First-principles data

Formula  Space group  Method  Lowest optical phonon frequency at Γ (imaginary shown as negative) [1/cm]
BaAgZnIn  R3m  optB88-vdW  56.96